Computed values

Calculations on AlMe3 adsorbed on bare W(110) (coverage 0.88 per nm², intact) with vdW-DF2 (remark: at best metastable, as a reacted form is lower in r2SCAN+rVV10) yield a min. d(Al–W), adsorbate Al to surface W of 2.81 Å.